DFT results

* SrV2O5 (Pmmn): HSE06 hybrid DFT calculated E_gap (HOMO-LUMO) 3.364 eV, maximum local spin moment 0.773 Bohr magnetons
* Sn3Nb2S6Se4 (P1, no. 1), vanadium at the tin position (next to 4 S and 2 Se), 1 out of 6: r²SCAN+rVV10 (remark: doubtful: the moment doesn't fit the electron count, so bands are partly filled on this k-mesh) calculated E_gap (HOMO-LUMO) 0.000 eV
* SnCs2Br4I2 (I4/mmm, no. 139), neutral antisite iodine on the bromine sublattice, calculated in a cell of 36 atoms: DD-r²SCANH calculated E_gap (HOMO-LUMO) 2.633 eV
* ordered Sn0.4375Ge0.5625 (P1, no. 1), neutral antisite tin on the germanium sublattice (site 8 of 9), calculated in a cell of 32 atoms: HSE06 hybrid DFT calculated E_gap (HOMO-LUMO) 0.036 eV
* AlRuSr2O6 (Fm-3m, no. 225), neutral aluminum vacancy, calculated in a cell of 40 atoms: r2SCAN meta-GGA (remark: not the ground state; doubtful: the moment doesn't fit the electron count, so bands are partly filled on this k-mesh) calculated E_gap (HOMO-LUMO) 0.000 eV
* MoO3 (Pnna), N substituting for O (next to 2 Mo), 1 in 24: DFT-LDA calculated E_gap (HOMO-LUMO) 0.000 eV
* LaAuS2 (Pmma), neutral Au vacancy, 32-atom cell: DFT (PBEsol) calculated E_gap (HOMO-LUMO) 0.000 eV
* Hg6SSe5 (P1, no. 1), iodine at the selenium position (site 5 of 5), 1 out of 10: vdW-DF-cx calculated E_gap (HOMO-LUMO) 0.000 eV